Simulation summary

Compound; Space group; Method; Remark; E_form [eV per atom]
NaCu₄P₃; R3̄m; hybrid DFT (HSE06); -; -0.06
V₂MoAl; P4₂/mmc; DFT (r2SCAN); -; -0.20
BaSrCu2Sb2; Imm2; DFT (r2SCAN); -; -0.83
TaW2Mo; Immm; TM; -; -0.12
ordered KRbS₀.₅Se₀.₅; P4mm; hybrid DFT (HSE06); -; -1.03
BaBiO₃ (barium bismuth oxide); P1̄; hybrid DFT (HSE06); -; -1.78
ScBr₂Cl; P1; DFT (r2SCAN); doubtful: it includes the strain energy of another functional's geometry; -2.21
Al₃ScO₆; R3̄; MACE-MPA-0 (machine-learned potential); -; -3.09
NbMoAgAl₅; Pmm2; rMS-RPBEl; -; -0.28
ordered ZnS₀.₄Se₀.₄Te₀.₂; R3m; r2SCAN+D3(BJ); -; -0.80
Ti₃Cu; P4/mmm; rMS-RPBEl; -; -0.08
Sc₄SnB₂Se; P6̄m2; DFT (r2SCAN); -; -0.73
ordered Ga₂Si₀.₅Ge₀.₅Te; I4̄; DFT (PBEsol); -; -0.14
Au₂NiGa; P4/mmm; RPA@r2SCAN; doubtful: it includes the strain energy of another functional's geometry; -0.09
Ta₂NbIr; P4/mmm; hybrid DFT (HSE06); -; -0.48
BiAuF₆; Fm3̄m; DFT (r2SCAN); doubtful: a missing or small moment may come from starting with too little spin, or none; -1.71
HfNb₂Pt; P4₂/mmc; DFT (r2SCAN); -; -0.52
Ca₂Ga₃Ge; Cm; DFT-LDA; -; -0.55
SrIn₃; R3̄m; DFT (r2SCAN); -; -0.38
CaAgIn₅; P4/mmm; DFT-LDA; -; -0.26
PtPbPO6; P312; DFT (PBEsol); -; -1.27
Mg3NSb; Pm-3m; DFT-LDA; -; -0.78
Ta3S2; I4/mmm; SevenNet-l3i5 (machine-learned potential); doubtful: it includes the strain energy of another functional's geometry; -0.69
Ba₆SrCa₂Zn₃; Cmm2; DFT (r2SCAN); -; -0.07